| Formula | Symmetry | Theory | Remark | Result |
|---|---|---|---|---|
| Ag5MgSr | No. 119 | DFT-r2SCAN | doubtful | density of electronic states g(E) within roughly 0.2 eV on either side of the Fermi level 0.389 states/eV per atom |
| CdMgSe4Zn2 | No. 38 | r2SCANh | - | calculated band-gap energy 2.34 eV |